DFT results

HISS gives Ga5N4As (Imm2) (remark: doubtful) a calculated lowest direct bandgap of 0.390 eV. sX-LDA predicts that LaScO2Te (I4mm) has a calculated lowest direct bandgap of 2.442 eV. PBEsol gives Pb2CdSn2S5 (lead cadmium tin sulfide) (R-3m) (+1.5% biaxial strain in (0001), no Poisson relaxation) a calculated lowest direct bandgap of 0.158 eV. LDA (VWN) predicts that Sr2CaSnTe4 (P2/m) has a calculated lowest direct bandgap of 1.743 eV.